Calculated properties

Within rev-vdW-DF2, orthorhombic Mo3ReTe8 (Pmm2) is found to have a mean atomic volume of 25.3 Å³ per atom. rhombohedral GeSi11 (R3) was studied in PET-OMat-S (machine-learned potential), where its mean atomic volume equals 20.6 Å³ per atom.